Computed values

Compound, Space group, Functional, Frequency of the highest polar LO mode [1/cm]
NaMg4As3O12, I-42d, r2SCAN meta-GGA, 909